DFT results

Task: estimate the r2SCAN result for Ba_Rb in NiZnRb2Cl6 in P-3 (site fraction 1/6).
Answer: length of lattice vector a 6.964 Å, lattice parameter c 5.910 Å, doped-site bond distance d_avg, averaged over the 12 nearest neighbours 3.465 Å and change in average atomic volume -1.972 %

Q: What does PBEsol give for GeSiO4 in C2221?
A: The length of lattice vector a is 7.065 Å, the b lattice parameter is 7.070 Å and the lattice parameter c is 7.007 Å.